First-principles data

Task: estimate the r2SCAN+rVV10 result for InNaBr₄ (P2₁2₁2₁).
Answer: modulus of rigidity (G) 6.6 GPa, modulus of elasticity in tension 17.1 GPa, ν 0.30, volumetric mass density 4.04 g/cc, B 14.0 GPa and universal elastic anisotropy index 0.11

Q: What does r2SCAN+U give for MgWF6 (R-3)?
A: The density-of-states mass of conduction electrons is 22 m₀, the Nc at room temperature is 2.6e+21 per cm³, the gap to the next-higher conduction band in the same spin channel is 2.44 eV, the energy of the opposite-spin conduction band minimum above the CBM is 1.04 eV, the hole effective mass is 19 m₀ and the density of states effective mass of holes is 16 m₀.